{"formula": "ScInN2", "sg": "R-3m", "case": "+1.5% uniaxial strain along [1-100]", "xc": "PET-MAD-S 1.6 (machine-learned potential)", "atomic volume [Å3/atom]": 12.0}
{"formula": "PbSrSn2O6", "sg": "P4/mmm", "xc": "DFT-PBEsol", "atomic volume [Å3/atom]": 13.5}